{"formula": "Bi₁₀Te₃", "sg": "R3̄m", "xc": "r²SCAN+rVV10", "volume per atom [Å3/atom]": 35.3}
{"formula": "TlAg₂IrBr₈", "sg": "P2/m", "xc": "r²SCAN+rVV10", "hull distance [meV atom⁻¹]": 1, "E_coh per atom [eV atom⁻¹]": 2.81, "density [g/cc]": 6.31, "formation energy per atom including spin-orbit coupling [eV atom⁻¹]": -0.460}
{"formula": "Ag2RuO2F4", "sg": "C2/m", "case": "(20-1) surface, ending in 2 F over Ag", "xc": "r²SCAN+rVV10", "E_surf [J m⁻²]": 0.34}
{"formula": "(201)-oriented ordered LaSe₀.₇₅S₀.₂₅ surface", "sg": "Cmmm", "case": "La termination above La₂Se₃S", "xc": "r²SCAN+rVV10", "mean tensile surface stress (τ11 + τ22)/2 [N/m]": 1.3}
{"formula": "Bi₂Te₃", "sg": "C2/m", "case": "Sb_Te, Wyckoff site 4i, x = 0.43, y = 0, z = 0.14", "xc": "r²SCAN+rVV10 with HSE06 band edges", "transition level ε(+1/0) measured from the VBM [eV]": 0.54, "transition level ε(+1/0) measured down from the CBM [eV]": 0.00}
{"formula": "(100)-oriented Mn(PO₄)F surface", "sg": "P1̄", "case": "a half layer of Mn termination above F, from the bulk band edges", "xc": "r²SCAN+U", "valence band maximum below the vacuum level [eV]": 8.02}
{"formula": "Li₃HoSb₂", "sg": "P3̄m1", "case": "Fe_Li, crystallographic site 2d, x/a = 1/3, y/b = 2/3, z/c = 0.15", "xc": "r²SCAN with HSE06 band edges", "remark": "further charges may be stable", "N_unpaired (q = 0)": 3}
{"formula": "Sc₂(SeO₃)₂(SeO₄)", "sg": "P2₁/c", "case": "Hᵢ", "xc": "r²SCAN with HSE06 band edges", "transition level ε(+1/-1) measured from the VBM [eV]": 3.12, "transition level ε(+1/-1) measured down from the CBM [eV]": 2.55}
{"formula": "β-Si₃N₄", "case": "Al_Si–O_N pair", "xc": "HSE06 hybrid DFT", "total magnetisation (charge state 0) [μ_B]": 0}
{"formula": "Sr₃AlAs₃", "sg": "Cmce", "case": "As_Al", "xc": "r²SCAN+rVV10 with HSE06 band edges", "N_unpaired (q = +2)": 0.00, "N_unpaired (q = +1)": 1, "N_unpaired (q = 0)": 0.00, "N_unpaired (q = -1)": 1, "N_unpaired (q = -2)": 0.00}
{"formula": "InGaZnO₄", "sg": "P2/m", "case": "Li_Zn–Vac_Zn pair, atomically ordered alloy", "xc": "HSE06 hybrid DFT", "Eb (> 0 is attractive) for EF at the CBM [eV]": -0.77}
{"formula": "(010)-oriented wolframite-type MnMoO₄ surface", "case": "2 O termination above Mn, from the bulk band edges", "xc": "HSE06 hybrid DFT", "EA [eV]": 3.97}
{"formula": "alpha-CaH₂", "case": "In_Ca, at the defect's most favorable μ limit", "xc": "r²SCAN with HSE06 band edges", "remark": "further charges may be stable", "formation energy in the +1 charge state with the Fermi level at the valence band maximum [eV]": 1.41, "formation energy in the 0 charge state with the Fermi level at the valence band maximum [eV]": 3.93, "formation energy in the -1 charge state with the Fermi level at the valence band maximum [eV]": 6.26}
{"formula": "cubic Sc₂O₃", "case": "F_O–Hᵢ pair", "xc": "HSE06 hybrid DFT", "metastable transition level ε(+2/+1) measured from the VBM [eV]": 5.20, "metastable transition level ε(+2/+1) measured down from the CBM [eV]": 0.50, "metastable transition level ε(+1/0) measured from the VBM [eV]": 1.79, "metastable transition level ε(+1/0) measured down from the CBM [eV]": 3.91}
{"formula": "Cu₂GeSe₃", "sg": "Cc", "case": "Se_Ge, at the defect's most favorable μ limit", "xc": "r²SCAN with HSE06 band edges", "remark": "further charges may be stable", "E_form (EF at midgap) [eV]": 3.20}
{"formula": "(100)-oriented MgMnGa₄Se₈ surface", "sg": "P4̄", "case": "Se termination above a half layer of Se and MgGa₂, from the bulk band edges", "xc": "HSE06 hybrid DFT", "valence band maximum below the vacuum level [eV]": 7.13}
{"formula": "Al0.75Mo0.25N", "sg": "P63mc", "case": "random alloy", "xc": "r2SCAN meta-GGA", "E_form [eV atom⁻¹]": -1.11}
{"formula": "ordered In₀.₅Al₀.₅P", "sg": "I4̄2d", "case": "C_P, at the defect's most favorable μ limit", "xc": "r²SCAN with HSE06 band edges", "formation energy in the +1 charge state with the Fermi level at the valence band maximum [eV]": 3.22, "formation energy in the 0 charge state with the Fermi level at the valence band maximum [eV]": 2.93, "formation energy in the -1 charge state with the Fermi level at the valence band maximum [eV]": 2.99}
{"formula": "CuHg₂AlSe₄", "sg": "I4̄", "case": "Li_Hg, Wyckoff 2c, x = 0, y = 0.5, z = 0.25, in the chemical potential limit that most favors the defect", "xc": "r²SCAN+rVV10 with HSE06 band edges", "formation energy in the 0 charge state with the Fermi level at the valence band maximum [eV]": 0.69, "formation energy in the -1 charge state with the Fermi level at the valence band maximum [eV]": 0.71}
{"formula": "Zr2N2S", "sg": "P63/mmc", "case": "(10-12) surface, ending in Zr over N", "xc": "r2SCAN meta-GGA", "lowest empty surface level below the bottom of the conduction band [eV]": 0.94, "mean tensile surface stress (τ11 + τ22)/2 [N/m]": 0.8}
{"formula": "chalcopyrite CuAlSe2", "sg": "I-42d", "case": "Mg on Al's site, in the growth that favours it most", "xc": "r²SCAN with HSE06 band edges", "E_form (EF at midgap) [eV]": -0.07}
{"formula": "(011̄)-oriented BaTi₁₀O₂₀ surface", "sg": "P1̄", "case": "Ba termination above 5 O", "xc": "r²SCAN+U", "displacement of surface barium atoms away from the middle of the slab [Å]": -0.48}
{"formula": "C", "sg": "Fd3̄m", "case": "Al_C–Cᵢ pair", "xc": "HSE06 hybrid DFT", "transition level ε(0/-1) measured from the VBM [eV]": 2.50, "transition level ε(0/-1) measured down from the CBM [eV]": 2.81, "transition level ε(-1/-2) measured from the VBM [eV]": 3.97, "transition level ε(-1/-2) measured down from the CBM [eV]": 1.33}
{"formula": "MgHgSn2As4", "sg": "I-4", "case": "Mg on Hg's site, in the growth that favours it most", "xc": "r²SCAN+rVV10 with HSE06 band edges", "remark": "Its formation energy is below zero at every Fermi level, so either the crystal takes up this defect in bulk, or a competing phase that would limit it isn't listed", "E_form (EF at midgap) [eV]": -0.13}